Calculated properties

PrAlO3 [R-3c]; HSE (remark: doubtful); theoretical energy gap 4.7 eV
rhombohedral Al5AsP4 [R3m, #160]; HSE; theoretical energy gap 2.0 eV
tetragonal MgNiZn5 [P4/mmm, #123]; HSE; theoretical energy gap 0.0 eV
rhombohedral gallium oxide [R3m, #160]; B1WC; theoretical energy gap 3.4 eV [expt.: Ga2O3 (γ, defect spinel): band gap = 5.0 eV]
tetragonal MgNOSc [P4/mmm, #123]; HSE; theoretical energy gap 2.0 eV
NaCaAlH6 [F-43m]; r²SCAN; theoretical energy gap 2.7 eV
trigonal CaSr2Te3 [P-3m1, #164]; evGW0@r²SCAN; theoretical energy gap 3.3 eV
orthorhombic Ba3Be2CaN4 [Amm2, #38]; LAK; theoretical energy gap 1.3 eV
ZrNiZnAl [P-6m2]; HSE; theoretical energy gap 0.0 eV
tetragonal CSi3 [P-4m2, #115]; M06-SX; theoretical energy gap 0.0 eV
orthorhombic O8PbZr3 [C222, #21]; GGA-PBEsol; theoretical energy gap 2.7 eV
rhombohedral C2GeSi [R3m, #160], uniaxial [0001] strain of +0.5%; GFN1-xTB (tight binding); theoretical energy gap 0.7 eV